Mo3Si [P42/nbc] by r2SCAN meta-GGA -> intermediate principal plasma energy normalized to the largest 0.60, integrated solar absorptance A_sol of an optically flat surface 37 %, luminous transmittance in daylight (10 nm film) 15 %, plasmonic FOM (−Re ε/Im ε) at 633 nm 0.10, power reflection coefficient at 633 nm 63 %, reflectance contrast between polarisations at 633 nm 1 points